Within HSE06+D3(BJ), arsenic triselenide (C2/m, #12) (-1.5% [010] uniaxial strain, lateral dimensions fixed) is found to have a lowest ω_opt(Γ) (< 0 if imaginary) of 54.84 cm-1.
Within HISS+SOC, Au₃Ru (Pm-3m, #221) is found to have a lowest ω_opt(Γ) (< 0 if imaginary) of 92.03 cm-1.
Cd4SnSe5 (I4/mmm) (-2% uniaxial strain along [110]) was studied in PET-MAD-S 1.6 (machine-learned potential), where its lowest ω_opt(Γ) (< 0 if imaginary) equals 30.11 cm-1.
Co₃FeMn₄ (Im-3m, #229) was studied in MEAM (force field), where its lowest ω_opt(Γ) (< 0 if imaginary) equals -58.81 cm-1.
dititanium nitride (P-3m1, #164) (shear strain of +2.4% between the [11-20] and [1-100] directions) was studied in MACE-MPA-0 (machine-learned potential), where its lowest ω_opt(Γ) (< 0 if imaginary) equals 183.8 cm-1.
Within PBEsol, GaInMn₂ (P4/mmm, #123) is found to have a lowest ω_opt(Γ) (< 0 if imaginary) of 105.6 cm-1.
Within MACE-MPA-0+D3(BJ) (machine-learned potential), InPS₃ (Cmc2₁, #36) is found to have a lowest ω_opt(Γ) (< 0 if imaginary) of -156.2 cm-1.
Within r²SCAN, In₂ZnZr (P4/mmm, #123) (at p = 1.5 GPa) is found to have a lowest ω_opt(Γ) (< 0 if imaginary) of 110.7 cm-1.
beryllium oxide (P4₂/mnm, #136) (+1.5% biaxial strain parallel to (110)) was studied in r²SCAN, where its lowest ω_opt(Γ) (< 0 if imaginary) equals 193.9 cm-1, its average high-frequency dielectric constant equals 2.885 and its directionally averaged long-wavelength refractive index equals 1.698. Measurements on unstrained BeO (P63mc) find an electronic permittivity of 2.93 (infrared Lorentz oscillator parameter). Measurements on unstrained BeO (bromellite (wurtzite type), P63mc) find a refractive index of 1.719 (at 589 nm).
AgCdIn₂Pt₂ (P-4m2, #115) was studied in PET-OMAD-S (machine-learned potential), where its lowest ω_opt(Γ) (< 0 if imaginary) equals 52.93 cm-1.
CuIrNi (I4mm, #107) (at p = 5 GPa) was studied in PBEsol, where its lowest ω_opt(Γ) (< 0 if imaginary) equals 149.8 cm-1.
Ga2AlNAs2 (I-4m2) (at 10 GPa) was studied in PET-OMat-S (machine-learned potential), where its lowest ω_opt(Γ) (< 0 if imaginary) equals 59.13 cm-1.